According to HSE06+D3, Mo3S5Te [Cm] has a theoretical minimum direct band gap of 2.111 eV.
At the HSE level, a (001) slab of AlCsSe2 [C2/c] (11.1 Å film) shows a theoretical minimum direct band gap of 3.505 eV.
At the r²SCAN+rVV10 level, a (110) slab of Ga2GeTe [I-42d] (4.2 Å film) shows a theoretical minimum direct band gap of 1.469 eV.
At the optB88-vdW level, Al2AsSb [Pmc21] shows a theoretical minimum direct band gap of 0.940 eV.